Computed values

- ZnSnN₂ (zinc tin nitride) (Pmn2₁): SevenNet-l3i5 (machine-learned potential) configurational energy (Pna21 ordering taken as zero) 87.83 meV/atom
- ZnGeN₂ (zinc germanium nitride) (Pmn2₁): AM05 configurational energy (Pna21 ordering taken as zero) 146.1 meV/atom